W2AlC (No. 194) by DFT (LDA) => volume 12.8 Å³ per atom